Within DFT (PBEsol), Ba3SrNb2O9 (barium strontium niobium oxide) [No. 194] (+0.75% uniaxial strain along [1-100]) (remark: doubtful) is found to have an electron band mass of 1.54 m0.
Within DFT (PBE), Ba2BiTaO6 [R-3] (-3% biaxial strain in the (0001) plane) is found to have an electron band mass of 0.52 m0.
Within DFT (PBE), ordered Al0.75Ga0.25N [No. 156] (+4.5% shear strain between [1-100] and [0001]) is found to have an electron band mass of 0.27 m0.
Within r2SCAN+rVV10, orthorhombic TaLaO4 (+3.6% shear strain between [100] and [010]) (remark: doubtful) is found to have an electron band mass of 1.18 m0.
ordered Sn0.25Ge0.25Si0.5O2 [No. 6] (+0.8% uniaxial strain along [001]) was studied in DFT (PBEsol), where its electron band mass equals 0.32 m0.
Within DFT (PBEsol), Ga2AlP2As [P3m1] (-1.2% biaxial strain in the (0001) plane) is found to have an electron band mass of 0.36 m0.
ordered Ge2.5Si0.5N4 [No. 82] (+2% biaxial strain in the (001) plane, other dimensions held) was studied in DFT (PBEsol), where its electron band mass equals 0.23 m0.
B1 SrTe (+0.8% biaxial strain in the (001) plane) was studied in r2SCAN meta-GGA (remark: doubtful), where its electron band mass equals 0.37 m0.
Within DFT (PBE), B3Al3P5As [Pmm2] (remark: doubtful) is found to have an electron band mass of 0.42 m0.
Within WC, MgNi2O3 (magnesium nickel oxide) [No. 164] is found to have an electron band mass of 1.09 m0.
ordered InGa0.5Al0.5O3 [No. 146] was studied in DFT (PBEsol), where its electron band mass equals 0.22 m0.
Within DFT (PBE), C5SiN8 [No. 82] is found to have an electron band mass of 0.64 m0.
Ba2PSbO6 [Fm-3m] was studied in r2SCAN meta-GGA, where its electron band mass equals 0.39 m0.
ordered In0.25Ga0.75Se0.75S0.25 [No. 156] was studied in MS2, where its electron band mass equals 0.18 m0.
Pb2GaNbO6 [Amm2] was studied in r2SCAN meta-GGA (remark: doubtful), where its electron band mass equals 2.66 m0.
Ba3ZrTi2O9 [P4/mmm] (+1.5% shear strain between [110] and [001]) was studied in DFT (PBEsol), where its electron band mass equals 0.63 m0.
ordered Sc0.5In0.5N [No. 12] was studied in mBJ, where its electron band mass equals 0.56 m0.
Within r2SCAN meta-GGA, Al3B5N8 [No. 8] (+2% uniaxial strain along [100], other dimensions held) is found to have an electron band mass of 0.40 m0.
ordered MoS0.25Se1.75 [No. 8] (+1.6% biaxial strain in the (100) plane) was studied in PBE+D3(BJ) (remark: doubtful), where its electron band mass equals 0.64 m0.
K2Na3F5 [I4/mmm] was studied in DFT (PBE), where its electron band mass equals 0.58 m0.
ScNiSb (scandium nickel antimonide) [No. 216] (on the lattice of ScPtSb) was studied in DFT (PBE) (remark: doubtful: the gap is so narrow that the bands may be inverted), where its electron band mass equals 0.89 m0.
Ga5AlAs6 [C222] (+1% biaxial strain in the (001) plane) was studied in DFT (PBE) (remark: doubtful: the gap is so narrow that the bands may be inverted), where its electron band mass equals 0.02 m0.
Ag5FBr4 [No. 139] was studied in DFT (PBE), where its electron band mass equals 0.23 m0.
Within DFT (PBEsol), In3AlO6 [R32] (R3 order with 38% unlike pairs) is found to have an electron band mass of 0.20 m0.